Simulation summary

crystal, space group, system, functional, remark, result
SrNi2(AsO4)2, R-3, "(01-15) surface, ending in O over 2 O, from the bulk band edges", r2SCAN+U, -, IP 7.85 eV
sodium orthogermanate, P-1, "Cl_O defect, Wyckoff 2i, at 0.35 0.85 0.93 in direct coordinates", r2SCAN with HSE06 band edges, -, unpaired-spin count for q = +1 0.00; unpaired-spin count for q = 0 1; unpaired-spin count for q = -1 0.00
Si₃C, P-4m2, -, r²SCAN, -, computed bandgap 0.00 eV
Fe3Co4Al, P4/mmm, "neutral Fe vacancy, site 1a at 0 0 0, Fe-rich", r²SCAN, ends as Co on Fe's site beside a vacancy of Co, defect formation energy (no ionic relaxation) 3.02 eV; change in net magnetic moment -2.3 μB
TiTaC₂, P4/mmm, "C vacancy migration, path: the easiest that leads in all three directions", r2SCAN on a learned potential's paths, -, energy barrier for 3D migration 4.56 eV
diamond-cubic germanium, -, In_Ge-P_Ge pair, HSE, -, total magnetization for charge state q = 0 0 μB
MgHg₂CdTe₄(110) surface, I-42m, "MgCdTe₂ termination above Hg₂Te₂, from the bulk band edges", HSE, -, EA 4.43 eV
alpha-germanium(II) selenide, Pnma, Ga_Ge defect, r2SCAN+rVV10 with HSE06 band edges, -, (0/+) defect level above the top of the valence band 0.29 eV; (0/+) defect level below the bottom of the conduction band 1.07 eV; (−/0) defect level above the top of the valence band 0.42 eV; (−/0) defect level below the bottom of the conduction band 0.94 eV
niobium digermanide(10-10) surface, P6₂22, a half layer of Ge termination above Nb, r²SCAN, -, workfunction 4.36 eV
wurtzite aluminium nitride, P6₃mc, B_Al-Ga_Al pair, HSE, shallow levels aren't counted, maximum stable defect charge q 1 e; lowest stable charge state 0 e
Y2SiO4(CO3), P-1, "(010) surface, ending in O (out of OC) over C (out of OC) and O", r²SCAN, -, outward relaxation of surface O atoms relative to the slab center -0.19 Å
palladium diselenide(001) surface, C2/c, "Se termination above Pd, from the bulk band edges", HSE, -, IP 5.77 eV
B33 ZrPt(001) surface, -, ZrPt termination above ZrPt, r²SCAN, -, surface energy σ 2.06 J/m^2
Sr₂Hf₃O₈, C2/m, Srᵢ defect, r2SCAN with HSE06 band edges, further charges may be stable, "PL FWHM (300 K, hole capture, initial charge +1) 0.72 eV"
Mo0.5Nb0.5Se2, R3m, random alloy, r2SCAN+rVV10, -, volume 21.3 Å^3/atom
Sr₃GeO₅, P4/ncc, Geᵢ defect, r2SCAN with HSE06 band edges, further charges may be stable, (2+/4+) defect level above the top of the valence band 1.37 eV; (2+/4+) defect level below the bottom of the conduction band 3.25 eV; (0/2+) defect level above the top of the valence band 2.76 eV; (0/2+) defect level below the bottom of the conduction band 1.87 eV; (−/0) defect level above the top of the valence band 3.93 eV; (−/0) defect level below the bottom of the conduction band 0.69 eV
CaAgScS3, P21/m, "S vacancy, site 2e at 0.69 0.25 0.96", DD-RSH-CAM, "further charges may be stable; From another starting structure this defect rearranged the whole cell, so a lower form exists, its energies are upper limits, and its levels may be wrong", (0/2+) defect level above the top of the valence band 0.47 eV; (0/2+) defect level below the bottom of the conduction band 1.52 eV
rutile GeO2, P42/mnm, Ga on Ge's site next to Si on Ge's site, HSE, shallow levels aren't counted, maximum stable defect charge q 1 e; lowest stable charge state -1 e
CaIr2O6, Pnma, "(100) surface, ending in 2 O over O", r²SCAN, -, surface energy σ 1.33 J/m^2
ZrGa, I41/amd, "(101) surface, ending in Ga over Zr and Ga", r²SCAN, -, scalar surface stress ½ Tr f (positive if tensile) 1.6 N/m
strontium zirconium selenide(101) surface, Pnma, Se termination above Sr, r2SCAN+rVV10, -, outward relaxation of surface Se atoms relative to the slab center -0.01 Å
ZnBe₂Se₃, Cc, "Al_Be defect, 4a site at (0.0, 0.25, 0.5)", DD-RSH-CAM, -, (−/+) defect level above the top of the valence band 3.52 eV; (−/+) defect level below the bottom of the conduction band 0.46 eV
Cu2Al2Se3S, C2, "V on Cu's site, in the growth that favours it most", r2SCAN with HSE06 band edges, -, defect formation energy with EF halfway between the VBM and CBM 1.59 eV
La3CuGeSe7, P63, "La on Cu's site, in the growth that favours it most", r2SCAN+rVV10 with HSE06 band edges, further charges may be stable, defect formation energy with EF halfway between the VBM and CBM 2.39 eV